Q: What does r²SCAN+rVV10 give for LaMgPdSi$_{2}$ (I$\bar{4}$m2)?
A: The shear modulus G is 66 GPa and the tensile modulus is 162 GPa.